Calculated properties

Q: What does DFT (LDA) give for VMnAl<sub>2</sub> (space group P4/mmm, #123) (biaxially strained by +1.5% in the (001) plane)?
A: The orbital moment of the most magnetic element is 0.041 Bohr magnetons, the strain energy per atom is 2.926 meV atom⁻¹ and the mean in-plane normal stress in the tension-positive convention is 2.583 GPa.

Task: estimate the DFT (LDA) result for fct CoPt (+4.5% biaxial strain parallel to (001), zero out-of-plane strain).
Answer: orbital moment of the most magnetic element 0.111 Bohr magnetons, strain energy per atom 85.55 meV atom⁻¹ and mean in-plane normal stress in the tension-positive convention 21.29 GPa

Q: What does DFT (PBEsol) give for FePd<sub>2</sub>Au (space group R-3m, #166)?
A: The orbital moment of the most magnetic element is 0.080 Bohr magnetons.

Task: estimate the DFT (LDA) result for FeB (space group Cmcm) (+1.5% uniaxial strain along [010], other dimensions held).
Answer: orbital moment of the most magnetic element 0.042 Bohr magnetons

Q: What does DFT (PBEsol) give for NbFeIrNi (space group Pmmm, #47) (biaxially strained by -4.5% in the (001) plane)?
A: The orbital moment of the most magnetic element is 0.057 Bohr magnetons, the strain energy per atom is 68.83 meV atom⁻¹ and the mean in-plane normal stress in the tension-positive convention is -19.61 GPa.

Q: What does DFT (LDA) give for MnRhCoGe (space group F-43m) (+2% uniaxial strain along [111])?
A: The orbital moment of the most magnetic element is 0.019 Bohr magnetons, the strain energy per atom is 3.985 meV atom⁻¹ and the axial stress under uniaxial loading (tensile positive) is 5.112 GPa.

Q: What does DFT (PBEsol) give for Co2FeSi (space group Fm-3m)?
A: The orbital moment of the most magnetic element is 0.067 Bohr magnetons.

Q: What does DFT (LDA) give for LaMnSiN (space group P4/nmm)?
A: The orbital moment of the most magnetic element is 0.036 Bohr magnetons, the ν<sub>VRH</sub> is 0.327, the longitudinal sound velocity v<sub>l</sub> (polycrystalline) is 6.087 km/s, the polycrystalline shear wave velocity is 3.085 km/s and the elastic Debye temperature θ<sub>D</sub> is 418.9 K.

Task: estimate the WC result for TiMnPt<sub>2</sub> (space group P4/mmm, #123) (at the lattice parameters of ZrMnPt<sub>2</sub>).
Answer: orbital moment of the most magnetic element 0.048 Bohr magnetons

Q: What does r2SCAN+rVV10 give for Mn<sub>3</sub>Al (space group P6<sub>3</sub>/mmc, #194) (at the lattice parameters of Mn<sub>3</sub>Ga) (remark: doubtful)?
A: The orbital moment of the most magnetic element is 0.002 Bohr magnetons.

Q: What does DFT (PBEsol) give for L12 PtNi<sub>3</sub> (biaxially strained by -1% in the (111) plane)?
A: The orbital moment of the most magnetic element is 0.025 Bohr magnetons, the strain energy per atom is 3.735 meV atom⁻¹ and the mean in-plane normal stress in the tension-positive convention is -5.053 GPa.

Q: What does DFT (LDA) give for CoPd<sub>3</sub> (space group I4/mmm, #139)?
A: The orbital moment of the most magnetic element is 0.110 Bohr magnetons.

Q: What does WC give for TiCrIrZn (space group F-43m) (-1% uniaxial strain along [001])?
A: The orbital moment of the most magnetic element is 0.044 Bohr magnetons.

Q: What does DFT (LDA) give for Hf5FeZn4 (space group P4/mmm)?
A: The orbital moment of the most magnetic element is 0.032 Bohr magnetons, the ν<sub>VRH</sub> is 0.349, the longitudinal sound velocity v<sub>l</sub> (polycrystalline) is 4.124 km/s, the polycrystalline shear wave velocity is 1.984 km/s and the elastic Debye temperature θ<sub>D</sub> is 262.1 K.

Task: estimate the r2SCAN+rVV10 result for Fe<sub>3</sub>Cu (space group P6<sub>3</sub>/mmc, #194) (remark: doubtful).
Answer: orbital moment of the most magnetic element 0.040 Bohr magnetons

Q: What does DFT (PBEsol) give for Ti2CoAl5 (space group P4/mmm)?
A: The orbital moment of the most magnetic element is 0.048 Bohr magnetons, the ν<sub>VRH</sub> is 0.233, the longitudinal sound velocity v<sub>l</sub> (polycrystalline) is 7.516 km/s, the polycrystalline shear wave velocity is 4.437 km/s and the elastic Debye temperature θ<sub>D</sub> is 599.7 K.

Task: estimate the DFT (LDA) result for Pt<sub>4</sub>PdNi<sub>5</sub> (space group P4/mmm, #123).
Answer: orbital moment of the most magnetic element 0.014 Bohr magnetons, ν<sub>VRH</sub> 0.327, longitudinal sound velocity v<sub>l</sub> (polycrystalline) 4.952 km/s, polycrystalline shear wave velocity 2.513 km/s and elastic Debye temperature θ<sub>D</sub> 361.8 K

Task: estimate the DFT (PBEsol) result for Fe3Ge (space group Fm-3m) (+0.5% uniaxial strain along [111]).
Answer: orbital moment of the most magnetic element 0.031 Bohr magnetons, strain energy per atom 0.309 meV atom⁻¹ and axial stress under uniaxial loading (tensile positive) 1.729 GPa

Task: estimate the rev-vdW-DF2 result for MnS2 (space group P-3m1) (+2.4% biaxial strain in the (0001) plane).
Answer: orbital moment of the most magnetic element 0.002 Bohr magnetons, strain energy per atom 6.961 meV atom⁻¹ and mean in-plane normal stress in the tension-positive convention 3.079 GPa

Task: estimate the DFT (PBEsol) result for Fe<sub>3</sub>Ni (space group Immm, #71).
Answer: orbital moment of the most magnetic element 0.047 Bohr magnetons

Task: estimate the DFT (PBEsol) result for γ-manganese sulfide (pressure: 1 GPa) (remark: not the ground state).
Answer: orbital moment of the most magnetic element 0.005 Bohr magnetons

Q: What does DFT (PBEsol) give for NbCoNiAl (space group F-43m, #216) (biaxially strained by -1.5% in the (001) plane)?
A: The orbital moment of the most magnetic element is 0.024 Bohr magnetons, the strain energy per atom is 2.150 meV atom⁻¹ and the mean in-plane normal stress in the tension-positive convention is -1.602 GPa.

Q: What does DFT (LDA) give for manganese diselenide (MnSe<sub>2</sub>) (space group P-3m1, #164)?
A: The orbital moment of the most magnetic element is 0.020 Bohr magnetons.

Q: What does DFT (r2SCAN) give for Ni<sub>3</sub>Pt<sub>4</sub>Cu (space group P4/mmm, #123) (uniaxial strain ε = +2% along [001]) (remark: doubtful)?
A: The orbital moment of the most magnetic element is 0.042 Bohr magnetons, the strain energy per atom is 2.440 meV atom⁻¹ and the axial stress under uniaxial loading (tensile positive) is 2.858 GPa.

Q: What does DFT (r2SCAN) give for WRuCoAl (space group Pmmm, #47)?
A: The orbital moment of the most magnetic element is 0.111 Bohr magnetons, the ν<sub>VRH</sub> is 0.292, the longitudinal sound velocity v<sub>l</sub> (polycrystalline) is 5.958 km/s, the polycrystalline shear wave velocity is 3.228 km/s and the elastic Debye temperature θ<sub>D</sub> is 449.6 K.

Task: estimate the DFT (LDA) result for Ti2Rh2CoCuAl2 (space group P-4m2).
Answer: orbital moment of the most magnetic element 0.030 Bohr magnetons, ν<sub>VRH</sub> 0.361, longitudinal sound velocity v<sub>l</sub> (polycrystalline) 6.114 km/s, polycrystalline shear wave velocity 2.854 km/s and elastic Debye temperature θ<sub>D</sub> 407.3 K

Q: What does BEEF-vdW give for Mn<sub>2</sub>CoGe (space group P4/mmm, #123)?
A: The orbital moment of the most magnetic element is 0.020 Bohr magnetons.

Q: What does DFT (PBEsol) give for TiCo<sub>3</sub>Al<sub>2</sub> (space group P4/mmm, #123)?
A: The orbital moment of the most magnetic element is 0.007 Bohr magnetons, the ν<sub>VRH</sub> is 0.301, the longitudinal sound velocity v<sub>l</sub> (polycrystalline) is 6.873 km/s, the polycrystalline shear wave velocity is 3.670 km/s and the elastic Debye temperature θ<sub>D</sub> is 536.7 K.

Q: What does DFT (r2SCAN) give for CrIr3 (space group P63/mmc) (+0.75% uniaxial strain along [0001]) (remark: doubtful)?
A: The orbital moment of the most magnetic element is 0.071 Bohr magnetons, the strain energy per atom is 1.303 meV atom⁻¹ and the axial stress under uniaxial loading (tensile positive) is 3.862 GPa.

Task: estimate the DFT (PBEsol) result for CoAu<sub>3</sub> (space group I4/mmm, #139) (remark: not the ground state).
Answer: orbital moment of the most magnetic element 0.089 Bohr magnetons, polycrystalline shear modulus in the Voigt-Reuss-Hill approximation 32.22 GPa, Hill-averaged Young's modulus 91.11 GPa, elastic stiffness coefficient c<sub>11</sub> 195.6 GPa, elastic stiffness coefficient c<sub>12</sub> 168.5 GPa and elastic stiffness coefficient c<sub>13</sub> 163.7 GPa

Task: estimate the DFT (PBEsol) result for CaMnF6 (space group P312) (remark: doubtful: the differences between the cells may be largely numerical noise or rounding).
Answer: orbital moment of the most magnetic element -0.024 Bohr magnetons

Q: What does DFT (PBEsol) give for CoPd (space group P3m1, #156)?
A: The orbital moment of the most magnetic element is 0.096 Bohr magnetons.